bare ZnO(10-10) in the wurtzite structure, ordered monolayer of the thiol C6H5F9S (R-SH → RS* + H*, R = 1H,1H,2H,2H-perfluorohexyl, H* on a surface anion), packing density 2.39 molecules/nm², 2 per supercell; BEEF-vdW on rev-vdW-DF2 geometries (remark: not checked against measurements); per-molecule reaction energy ΔEr (from the uncoated surface and gaseous reactant, ΔEr < 0 favorable): -2.23 eV
bare Rh(111), ordered monolayer of the phosphonic acid C12H27O3P (R-PO(OH)2 → RPO3* + H2, R = dodecyl), 4.6 molecules per nm², 2 per cell; rev-vdW-DF2 (remark: not checked against measurements); per-molecule reaction energy ΔEr (from the uncoated surface and gaseous reactant, ΔEr < 0 favorable): -1.70 eV; grafting energy per unit area from the vapour onto the ungrafted surface (negative = favourable): -7.8 eV/nm²; φ (uncoated substrate): 5.46 eV
clean Ni(111), ordered monolayer of the thiol C11H22S (R-SH → RS* + ½ H2, R = undec-10-enyl), packing density 5.5 molecules/nm², 2 per supercell; BEEF-vdW on rev-vdW-DF2 geometries (remark: not checked against measurements); per-molecule reaction energy ΔEr (from the uncoated surface and gaseous reactant, ΔEr < 0 favorable): -1.84 eV; φ (uncoated substrate): 5.28 eV
adsorbate-free θ-phase TaN(0001) with Ta as the top layer, ordered monolayer of the carboxylic acid C9H18O2 (R-COOH → RCOO* + ½ H2, R = octyl), packing density 3.84 molecules/nm², 2 per supercell; r²SCAN+rVV10 on rev-vdW-DF2 geometries (remark: not checked against measurements; the uncoated surface has a lower, rebuilt form; a carboxylate has bent over, and binds through its carbon too); per-molecule reaction energy ΔEr (from the uncoated surface and gaseous reactant, ΔEr < 0 favorable): -4.09 eV